Computed values

| Crystal | Space group | Case | Theory | Result |
|---|---|---|---|---|
| ZrTi2N3 | P-3m1 | - | PET-OMAD-S (machine-learned potential) | V/N 10.1 Å³/atom |
| Hf3ZnN | Cmcm | O(N) defect, 1 in 6 | r2SCAN meta-GGA | near-Fermi-level density of states (DOS, window half-width ≈ 0.4 eV) 0.537 states/eV per atom |